Task: estimate the r2SCAN result for cesium tin(IV) bromide in Fm$\bar{3}$m (on the lattice of Cs2SnCl6).
Answer: mean NN distance 2.851 angstrom and average distance from the Br site to its first coordination shell 2.607 angstrom

Q: What does vdW-DF-cx give for NaAgH2O2 in Pma2 (+2.4% biaxial strain in the (010) plane) (remark: doubtful)?
A: The harmonic mean of the directional hole effective masses is 2.470 m_e.